DFT results

crystal  symmetry  system  method  remark  result
monoclinic CaFO  C2/m  -  PBEsol+D3  doubtful  hole mass (harmonic mean over directions) 7.761 m_e
triclinic C12H10P2Te2  P1  at 6 GPa  rVV10  doubtful: the gap is so narrow that the bands may be inverted  hole mass (harmonic mean over directions) 0.467 m_e
cubic HfIrLiSi  F-43m  -  SCAN+rVV10  -  hole mass (harmonic mean over directions) 0.621 m_e
cubic Cl  I-43m  -  LDA  -  hole mass (harmonic mean over directions) 1.305 m_e
orthorhombic Bi2O2S  Pnnm  +1.5% biaxial (100) strain at constant perpendicular cell length  r2SCAN  doubtful  hole mass (harmonic mean over directions) 0.920 m_e
In4GaAs5  I-4  -  r2SCAN  doubtful: the gap is so narrow that the bands may be inverted  hole mass (harmonic mean over directions) 0.040 m_e
zinc-blende MgSe  F-43m  -  WC  -  hole mass (harmonic mean over directions) 0.492 m_e
LuHOSe  P21/m  -  r2SCAN  doubtful  hole mass (harmonic mean over directions) 0.771 m_e
triclinic C12H10Cl2ZnN2O4  P-1  ε_[100] = +1.5%, uniaxial  rVV10  doubtful  hole mass (harmonic mean over directions) 1.698 m_e
Pb3ZnS4  R-3m  -  r2SCAN  -  hole mass (harmonic mean over directions) 0.206 m_e
orthorhombic CdGeInTe4Tl  I222  -  TASK  -  hole mass (harmonic mean over directions) 0.522 m_e
orthorhombic As2CsMg3PZn  Pmm2  -  r2SCAN+rVV10  -  hole mass (harmonic mean over directions) 0.459 m_e; median energy of the optical transitions 4.379 eV